[DFT (PBEsol)] titanium niobium vanadium nitride Ti2NbVN4 in #12, biaxial ε∥ = +0.8%, (100) plane: mean density of states in a window of roughly ±0.2 eV centred on EF = 0.483 states/eV per atom, energy relative to the unstrained structure = 1.894 meV atom⁻¹, average in-plane normal stress (+ tensile, − compressive) = 4.013 GPa
[DFT-LDA] NbTeSe, nanosheet: mean density of states in a window of roughly ±0.2 eV centred on EF = 0.983 states/eV per atom
[AM05] platinum palladium nickel silicide Pt2PdNiSi4 in #6: mean density of states in a window of roughly ±0.2 eV centred on EF = 0.282 states/eV per atom
[DFT (PBEsol)] ordered FeSe0.5Te0.5, nanosheet (remark: doubtful): mean density of states in a window of roughly ±0.2 eV centred on EF = 0.496 states/eV per atom, degree of spin polarisation around EF = -30.86 %
[revPBE] NbTa2 intermetallic in #164: mean density of states in a window of roughly ±0.2 eV centred on EF = 1.306 states/eV per atom, ⟨vF⟩ = 4.732 10⁵ m/s
[optB88-vdW] bismuth tantalum selenide BiTaSe4 in #8, biaxially strained by +2% in the (100) plane, cell otherwise fixed: mean density of states in a window of roughly ±0.2 eV centred on EF = 0.340 states/eV per atom, energy relative to the unstrained structure = 7.153 meV atom⁻¹, average in-plane normal stress (+ tensile, − compressive) = 1.971 GPa
[DFT (PBE)] Ru3Co2Ga5 intermetallic in #166 (remark: doubtful): mean density of states in a window of roughly ±0.2 eV centred on EF = 0.564 states/eV per atom
[DFT-LDA] ordered Ti0.8Zr0.2N in #166: mean density of states in a window of roughly ±0.2 eV centred on EF = 0.403 states/eV per atom
[DFT (PBE)] titanium tantalum niobium carbide TiTa2NbC4 in #10, under uniaxial strain of -0.8% in the [010] direction: mean density of states in a window of roughly ±0.2 eV centred on EF = 0.321 states/eV per atom, energy relative to the unstrained structure = 1.179 meV atom⁻¹, stress along the uniaxial loading direction (positive for tension) = -4.179 GPa
[DFT (PBE)] TmLa intermetallic in #187, under +2.25% shear between [1-100] and [11-20]: mean density of states in a window of roughly ±0.2 eV centred on EF = 4.575 states/eV per atom, ⟨vF⟩ = 0.889 10⁵ m/s, degree of spin polarisation around EF = -70.05 %, largest atomic spin magnetic moment = 1.256 Bohr magnetons, energy relative to the unstrained structure = 0.622 meV atom⁻¹, σ_shear = 0.240 GPa
[DFT (PBE)] Pd in Fm-3m, -0.5% uniaxial strain along [111]: mean density of states in a window of roughly ±0.2 eV centred on EF = 2.243 states/eV per atom, ⟨vF⟩ = 2.752 10⁵ m/s, energy relative to the unstrained structure = 0.184 meV atom⁻¹, stress along the uniaxial loading direction (positive for tension) = -0.840 GPa
[SCAN] Se in #221: mean density of states in a window of roughly ±0.2 eV centred on EF = 0.475 states/eV per atom, ⟨vF⟩ = 16.45 10⁵ m/s
[rSCAN] CrNbC2 in R-3m: mean density of states in a window of roughly ±0.2 eV centred on EF = 0.390 states/eV per atom, ⟨vF⟩ = 4.610 10⁵ m/s, degree of spin polarisation around EF = 28.06 %, largest atomic spin magnetic moment = 2.403 Bohr magnetons
[LAK] alpha-MoSi2, under 3 GPa pressure: mean density of states in a window of roughly ±0.2 eV centred on EF = 0.063 states/eV per atom
[DFT-LDA] lithium iron silicide LiFeSi2 in #63: mean density of states in a window of roughly ±0.2 eV centred on EF = 0.548 states/eV per atom
[DFT (PBEsol)] PdCuNiSn intermetallic in #25: mean density of states in a window of roughly ±0.2 eV centred on EF = 0.498 states/eV per atom